Calculated properties

* substitutional Cu on the Ti site at the Σ5 (310)/[001] STGB of rock-salt TiN, preferred segregation site, areal solute density 1/0.57 nm⁻²: r²SCAN distance between the copper solute and its closest nitrogen neighbor 2.07 Å, distance between the copper solute and its closest titanium neighbor 2.82 Å, Bader charge on the Cu solute atom 0.61 e, volume of the Voronoi polyhedron around the Cu solute 12.4 Å3